First-principles data

* Mg-substituted polar orthorhombic ZrO2 with Mg on 3.12% of cation sites and 1.56% of the O sites vacant to compensate it, epitaxially strained to the (111) plane of the polar phase at -2% biaxial strain, in its own lowest-energy orientation, single Zr31MgO63 SQS: HSE06 on r²SCAN+rVV10 geometries (remark: not checked against measurements) calculated bandgap (counting any defect levels) 5.2 eV
* Ca-substituted polar orthorhombic Hf0.5Zr0.5O2 with Ca on 3.12% of cation sites and 1.56% of the O sites vacant to compensate it, epitaxially strained to the (111) plane of the polar phase at -3% biaxial strain, in its own lowest-energy orientation, single Zr16Hf15CaO63 SQS: GGA-PBEsol (remark: not checked against measurements) calculated bandgap (counting any defect levels) 3.6 eV
* wurtzite Al0.67Sc0.33N with Y on 2.08% of the cation sites, stress-free, one quasi-random Al31Sc16YN48 cell: LDA (remark: the same calculation in HSE06 missed its lab check) calculated bandgap (counting any defect levels) 3.2 eV
* tetragonal (P42/nmc) HfO2 with Be on 3.12% of the cation sites and compensating vacancies on 1.56% of the O sites, clamped to the polar phase's (001) plane at -2% biaxial strain, in its own lowest orientation, one quasi-random Hf31BeO63 cell: r²SCAN+rVV10 (remark: not checked against measurements; the tetragonal cell is distorted, and is tetragonal only on average) calculated bandgap (counting any defect levels) 4.8 eV